Simulation summary

r2SCAN run on NaCu4GaO4 (I4_1/a) finished: E_form = -1.0 eV atom⁻¹